First-principles data

O adsorbed on monolayer Zn on Pt(111) under +3% strain by PET-MAD (a learned potential) -> adsorption energy E$_{ads}$ of O at 1/4 monolayer -3.74 eV, oxygen adsorption energy for the coverage step from 1/4 to 1/2 ML -3.25 eV, differential E$_{ad}$ of O (θ from 1/2 to 1 ML) -1.20 eV, perpendicular O vibrational frequency at 1/4 ML 432 1/cm
oxygen adsorbed on a single atomic layer of rhodium on ruthenium (0001) after a dose of 30 langmuir of O$_2$ at 200 kelvin by kinetic Monte Carlo on BEEF-vdW (VASP) -> oxygen coverage 0.34 ML
Ga hop at Si(110)/SiO$_2$ (interface model A, ε = +1.0%, path Ge→O→Si⁴⁺, Ge in place of Si³⁺, across bridge 1, θ(Si-O-Si) = 125°) by r²SCAN (VASP, relaxed, arrangements: 3, spin orbit: False, test path: True) -> site energy difference (final site minus initial site) 1.23 eV, energy barrier for the hop 1.26 eV
a Σ3(111) grain boundary in Cu with C in hole 1 by PET-MAD (a learned potential) -> GB segregation energy E$_{seg}$ per defect 0.878 eV, grain boundary energy 2.57 J m-2, GB excess volume 0.975 Å
Σ9(221) boundary in copper with oxygen occupying interstice 1 in a simulation cell 3 times the base size by PET-MAD (a learned potential) -> GB segregation energy E$_{seg}$ per defect -0.922 eV, GB excess volume 0.344 Å
oxygen on Ru(0001), after 30 L of O2 at 400 K by r²SCAN (VASP, hop ceiling: 20) -> adsorption energy of the last O atoms added -2.40 eV, adsorption energy averaged over all adsorbed O atoms -2.75 eV
a Σ3(112) grain boundary in Mo with C in hole 2 and S for its tight atom, in a 2-fold cell by DFT-r2SCAN -> GB segregation energy E$_{seg}$ per defect -0.862 eV, grain boundary energy -0.455 J m-2, GB excess volume 0.809 Å, grain boundary specific resistivity 0.9023 fΩ m²
O-covered Pd monolayer on Pd/Nb(110) under a strain of +2% by BEEF-vdW (Quantum ESPRESSO, free layers: 2, layers: 4) (remark: may be unconverged) -> Δφ(θ = 1/4 ML) 0.43 eV
Sb_Si at the a-Ti$_{0.62}$Si$_{0.38}$/Si contact (sample 2, plane 1, site 3, neighbours: 4 Ti, 3 Si) by PET-MAD (a learned potential, unrelaxed) -> segregation energy relative to the bulk -0.198 eV
Σ19(116) boundary in tungsten with boron occupying interstitial position 1 by PET-MAD (a learned potential) -> GB segregation energy E$_{seg}$ per defect -3.36 eV, grain boundary energy 0.696 J m-2, GB excess volume 0.402 Å
P-for-Si substitution at plane 5, site 1 (4-fold coordinated by Si) in a-Ti$_{0.33}$Si$_{0.67}$-on-Si contact sample 1 by r²SCAN (VASP, relaxed, k points: 4) -> segregation energy relative to the bulk -0.376 eV, electron barrier height shift -0.988 eV, volume increase due to the dopant -1.53 Å^3
O/Mg/Pb/Mg(0001) at +8% strain by PET-MAD (a learned potential) -> adsorption energy E$_{ads}$ of O at 1/4 monolayer -5.34 eV, oxygen adsorption energy for the coverage step from 1/4 to 1/2 ML -5.61 eV, differential E$_{ad}$ of O (θ from 1/2 to 1 ML) -5.94 eV, perpendicular O vibrational frequency at 1/4 ML 264 1/cm
a Σ5(310) grain boundary in Cu with S in hole 1, in a 2-fold cell by PET-MAD (a learned potential, grain ang: 18, relaxed ang: 12) -> GB segregation energy E$_{seg}$ per defect -0.52 eV, grain boundary energy 0.747 J m-2, GB excess volume 0.571 Å
(10-11) grain boundary in Ru with C at interstitial site 1, in a 2-fold supercell by PET-MAD (a learned potential, grain ang: 18, relaxed ang: 13) -> GB segregation energy E$_{seg}$ per defect -0.451 eV, grain boundary energy 0.128 J m-2, GB excess volume 0.241 Å
Al hopping along Si⁰-Si²⁺-O at a rough Si(001)/SiO2 interface (entry 8: Si-Si 2.30 Å, Si-O-Si 132°) at -1.5% strain with charge +2 by PET-MAD (a learned potential) -> site energy difference (final site minus initial site) -0.851 eV, energy barrier for the hop 1.35 eV
H$_3$Ge-OH bond activation by insertion of AlH by OrbMol (a learned potential, on PBE0 structures) -> binding energy (BE) of the intermediate complex 49.79 kJ mol⁻¹, energy of the insertion transition state relative to the free reactants -11.51 kJ mol⁻¹, product energy relative to separated reactants -237.78 kJ mol⁻¹
S-doped a-Ti$_{0.33}$(Si,Ge)0.67/Si$_{0.5}$Ge$_{0.5}$ contact (sample 2, dopant on Ge site 4 in plane 1, next to 2 Ti, 2 Ge and 1 Si) by PET-MAD (a learned potential, unrelaxed) -> segregation energy relative to the bulk -1.27 eV
sample 10 of the Si/amorphous Ti$_{0.50}$Si$_{0.50}$ junction with Si replaced by Se at site 3 of the film (neighbour shell of 4 Ti and 1 Si) by PET-MAD (a learned potential, unrelaxed) -> segregation energy relative to the bulk -2.00 eV
Sb for Ge in plane 4 (site 4, with 3 Ge and 1 Si as neighbours) at a contact of amorphous Ti0.50(Si,Ge)0.50 on Si0.5Ge0.5, sample 2 by r²SCAN (VASP, relaxed, spin orbit: False) -> segregation energy relative to the bulk -0.357 eV, electron barrier height shift -0.497 eV, volume increase due to the dopant 8.66 Å^3
Si hopping along Si³⁺-O-Si⁴⁺ at a Si(110)/SiO2 interface, model D (across 32: Si-O-Si 178°) by PET-MAD (a learned potential) -> site energy difference (final site minus initial site) 0.168 eV, energy barrier for the hop 0.62 eV
oxygen on a monolayer of Pt on Ir on Ru(0001) at +6% strain by PET-MAD (a learned potential) -> adsorption energy E$_{ads}$ of O at 1/4 monolayer -2.17 eV, oxygen adsorption energy for the coverage step from 1/4 to 1/2 ML -1.59 eV, differential E$_{ad}$ of O (θ from 1/2 to 1 ML) -0.62 eV, perpendicular O vibrational frequency at 1/4 ML 413 1/cm
O jump along O–Si(IV)–O at site 37 (∠Si–O–Si = 121°, 139°) in amorphous SiO$_2$ model E with a net charge of -1 by PET-MAD (a learned potential) -> E$_f$ (relative to the atom in c-Si and the same-charge host) 4.33 eV, site energy difference (final site minus initial site) -0.231 eV
cesium moving from the NH-substituted O site past Si⁴⁺ to O in non-crystalline SiO$_2$ (model A, Si–O–Si angles of 154° and 141° around site 116) by HSE06 (CP2K, on a learned potential's structure) -> site energy difference (final site minus initial site) 1.34 eV, energy barrier for the hop 4.25 eV
S hopping along O-Si⁴⁺-CH2(for O) in amorphous SiO2 with an oxygen vacancy (around 128: Si-O-Si 166° and 131°) by PET-MAD (a learned potential) -> site energy difference (final site minus initial site) -2.16 eV, energy barrier for the hop 1.73 eV
oxygen on Fe(110) at +6% strain by BEEF-vdW (VASP) -> adsorption energy E$_{ads}$ of O at 1/4 monolayer -3.22 eV, perpendicular O vibrational frequency at 1/4 ML 428 1/cm
Σ5 twist (100) grain boundary in Mo, second form, with S in hole 1 by PET-MAD (a learned potential) -> GB segregation energy E$_{seg}$ per defect -2.32 eV, grain boundary energy 1.53 J m-2, GB excess volume 0.372 Å
rhodium (111) surface with adsorbed O from an O$_2$ exposure of 1000 × 10⁻⁶ Torr·s at 250 K by the mean of r²SCAN and BEEF-vdW -> adsorption energy of the last O atoms added -1.39 eV, adsorption energy averaged over all adsorbed O atoms -1.69 eV
Ga for Ge in the film (site 11, with 8 Ti and 1 Ge as neighbours) at a contact of amorphous Ti0.50Ge0.50 on Ge, sample 1 by a tunnelling model on r²SCAN (VASP, relaxed) -> log₁₀ of contact resistivity ρ$_c$ in Ω-cm² -9.09
B diffusion along the Si²⁺-O-Ge path with Ge on the Si⁴⁺ site (across 28, Si-O-Si bond angle 158°) in Si(001)/SiO$_2$ interface model B at a strain of -1.2% by HSE06 (VASP, on relaxed structures, arrangements: 3) -> E$_f$ (relative to the atom in c-Si) 2.79 eV, site energy difference (final site minus initial site) -1.17 eV
Ga hopping along Si⁰-Si²⁺-O at a Si(001)/SiO2 interface, model A (entry 34: Si-Si 2.38 Å, Si-O-Si 142°) by PET-MAD (a learned potential) -> site energy difference (final site minus initial site) -2.50 eV, energy barrier for the hop 0.0122 eV
As-for-Si substitution on the amorphous side of the Ti$_{0.50}$(Si,Ge)0.50/Si$_{0.5}$Ge$_{0.5}$ junction (sample 7, site 8, local environment: 3 Ti, 1 Ge, 1 Si) by a tunnelling model on HSE06 + SOC -> log₁₀ of contact resistivity ρ$_c$ in Ω-cm² -8.89
B hopping along O-Si⁴⁺-O in amorphous SiO2 with an oxygen vacancy (around 63: Si-O-Si 127° and 147°) by DFT-HSE06 -> E$_f$ (relative to the atom in c-Si) 3.72 eV, site energy difference (final site minus initial site) -1.62 eV, energy barrier for the hop 0.817 eV